Computed values

formula  symmetry  system  theory  remark  result
bimolecular gas-phase exchange Rh(CH2CHCH2)3 + BCl3 → Rh(CH2CHCH2)2Cl + BCl2CH2CHCH2  -  -  ωB97X-D3(BJ)  -  entropy of reaction at 298 K and 1 bar 53.6 J/(mol K); zero-point energy correction to the reaction enthalpy -2.7 kJ/mol
Sc/Ta co-substituted Pca2₁ Hf0.5Zr0.5O2 (Sc on 3.12% of cation sites, Ta on 3.12% of cation sites)  -  stress-free, one quasi-random Hf15Zr15ScTaO64 cell  r2SCAN+rVV10  -  calculated density 8.232 g cm⁻³; ω_eff of the polar phonons 309 cm-1
near-interfacial H_i defect in an a-Al2O3/a-In3GaZn2O8 stack  -  0.5 Å into the amorphous Al2O3 from interface 2, bonded to 1 O at charge +1, bonded to 1 In + 1 Zn at charge -1  HSE06  one site in one model; one charge is only metastable; its depth differs with its charge; this method missed its lab check  (+1/0) charge transition level above the VBM of amorphous In3GaZn2O8 5.88 eV; depth of the (+1/0) defect level below the conduction band edge of amorphous In3GaZn2O8 -3.62 eV; (+1/0) charge transition level above the VBM of amorphous Al2O3 6.37 eV; depth of the (+1/0) defect level below the conduction band edge of amorphous Al2O3 -0.93 eV; (+1/-1) charge transition level above the VBM of amorphous In3GaZn2O8 3.51 eV; depth of the (+1/-1) defect level below the conduction band edge of amorphous In3GaZn2O8 -1.25 eV
(0001) surface of α-quartz (SiO2) with 9.7 geminal silanol groups per nm²  -  surface O atom (bonded to H and Si, and to Al of the adsorbate; donating an H bond to O; 0.1 Å above the adsorbate-free surface's top heavy atom) beside intact adsorbed AlEt3, coverage 0.70 per nm²  r2SCAN ΔSCF on r2SCAN+rVV10 geometries  its lab check passed, but had no case like this  E_B(O 1s) (adsorbate-free surface E_vac = 0, calibrated to one experimental line) 539.03 eV; E_B(O 1s) − E_B(substrate O 1s) 1.02 eV; O 1s core-level shift excluding final-state screening, relative to the same line of the substrate 0.89 eV; O 1s final-state shift vs. the substrate line 0.13 eV
clean TiN(100) surface  -  reaction Ru(C6H6)(chd) → Ru(chd)* + C6H6* (Ru(C6H6)(chd) = (benzene)(1,3-cyclohexadiene)ruthenium) at a full inhibitor layer of acetylacetone (enol) (bound by Hacac → C5H7O2* + ½ H2; 3.4 per nm²), less one molecule per cell,, 1.78 nm² cell  rev-vdW-DF2//r2SCAN+rVV10  not checked against measurements  reaction energy before product desorption, relative to the separated reactants 0.58 eV
formation of C2H2* and an adsorbed hydrogen atom from CH2CH* on silicon-terminated C49-type TiSi2(021) (Miller indices for a < c < b)  -  -  harmonic transition-state theory on r2SCAN+rVV10//rev-vdW-DF2  the same calculation in rev-vdW-DF2 missed its lab check on barriers  log10 k_f(200 °C) in s⁻¹ 6.2; log10 k_f(300 °C) in s⁻¹ 7.4; log10 k_f(400 °C) in s⁻¹ 8.2; log10(k_rev/s⁻¹) at 300 °C, per site at unit coverages 7.4
reaction Pt(acac)* + H* → Pt* + Hacac* on Pt(111)  -  Hacac: acetylacetone (enol), acac: acetylacetonate  optB88-vdW//rev-vdW-DF2  this method puts whole depositions too far uphill  ΔE of reaction with adsorbates at infinite separation 0.36 eV
gas-phase dissociative electron attachment e⁻ + n-C4H10 → nPr + CH3⁻  -  parent molecule: butane  CCSD(T)//ωB97X-D3(BJ)  not checked against measurements  thermochemical onset at 0 K 3.70 eV
W(110)/wz-GaN(0001)/W(110) heterostructure under short-circuit conditions  -  8 cation planes thick, bcc W strained to fit the film, single domain  RPBE on r2SCAN+rVV10 geometries  not checked against measurements; an interface reacted; a band edge is near the Fermi level in r2SCAN+rVV10, so carriers may spill into the film  electric field across the film thickness (negative when opposing the polarisation) 5.5 MV/cm
gaseous ZrCl(OMe)  -  name: chloro(methoxo)zirconium  binary-encounter-Bethe (BEB) theory on Hartree-Fock orbitals with an ωB97M-V threshold  not checked against measurements; its ionization threshold is unsure; Hartree-Fock's electronic state may differ from DFT's; a ground state's spin is unsure  total electron-impact ionization cross section at 8 eV 0.340 Å²; total electron-impact ionization cross section at 10 eV 0.910 Å²; total electron-impact ionization cross section at 12 eV 1.45 Å²; total electron-impact ionization cross section at 15 eV 3.10 Å²; total electron-impact ionization cross section at 20 eV 5.76 Å²; total electron-impact ionization cross section at 30 eV 9.22 Å²
amorphous InGaZnO4 with a low mass density of 4.75 g cm⁻³  -  Ga atom (bonded to 4 O; 2.78 Å from the defect) at interstitial H (charge -1; as a hydroxyl; nearest metals Zn at 2.6 Å, Zn at 2.6 Å, In at 2.7 Å, Ga at 2.8 Å and Ga at 3.1 Å)  HSE06 on r2SCAN geometries  such values missed their lab check; a learned potential made the glass; metals trap two of the electrons, and in HSE06 such forms are almost never as stable as charge +1  ⁷¹Ga NMR quadrupolar coupling parameter C_Q 13.5 MHz
bare monoclinic HfO2(001)  -  ordered monolayer of the phosphonic acid C11H25O3P (R-PO(OH)2 → RPO3H* + H*, R = undecyl, H* on a surface anion), 3.79 molecules per nm², 1 per cell  BEEF-vdW on rev-vdW-DF2 geometries  not checked against measurements; includes a rearrangement of the surface  reaction energy per molecule relative to the uncoated surface and gas-phase molecules (negative = favorable) -3.24 eV
cubic Y2O3  Ia-3, no. 206  O_i-O_i pair, in its lowest form at each charge  DD-r2SCAN  not checked against measurements  (2-/0) charge transition level above the VBM 2.56 eV; shift per unit pressure of the (0/-2) defect level measured from the valence band edge, E_T − E_V 11 meV/GPa; pressure coefficient of the (0/-2) transition level relative to the conduction band, as depth below the CBM 18 meV/GPa
amorphous In-Ga-Zn-O (In:Ga:Zn = 1:3:6)  -  O atom (of a hydroxyl; neighbours Ga at 1.89 Å (which has 4 O), Zn at 2.06 Å (4 O); H at 0.965 Å; 0.97 Å from the defect) at interstitial H (charge +1; as a hydroxyl; nearest metals Ga at 2.4 Å, Zn at 2.6 Å, Zn at 2.7 Å, Zn at 2.8 Å and Ga at 3.2 Å)  LAK ΔSCF on r2SCAN geometries  a learned potential made the glass; without the cell's charged background, about 0.2 eV higher per unit of positive charge  oxygen 1s core-level binding energy minus its mean value in the film without defects 1.94 eV
Cl-passivated Si(001)-(2×1)  -  reaction Ge2H6(g) + Cl* → GeH3* + GeH3Cl(g) (exchange with a surface group; the two bonds swap partners) at a surface Si atom, 2.36 nm² cell  rev-vdW-DF2//r2SCAN+rVV10  not checked against measurements; other bonds change too; the product isn't quite the equation's  E(separated products) − E(separated reactants) 1.21 eV; ΔE_rxn from the separated reactants to the adsorbed products, prior to desorption 1.42 eV
gas-phase reaction SnMe2(OH)2 → SnMe(OH)2 + Me  -  -  a collision-limit estimate on ωB97M-V//PBE0-D3(BJ)  not checked against measurements  upper limit of log10 k∞ (k∞ in s⁻¹) at 200 °C -13.1; upper limit of log10 k∞ (k∞ in s⁻¹) at 300 °C -7.6; upper limit of log10 k∞ (k∞ in s⁻¹) at 400 °C -3.8